DFT results

Formula; Space group; Method; ΔE_f [eV per atom]
LiNi4Si; #65; r2SCAN; -0.27